DFT (r2SCAN) gives Hf2 In1 (space group P63/mmc) an ε′(633 nm) of 5.4 and an imaginary dielectric function ε2(633 nm) of 17.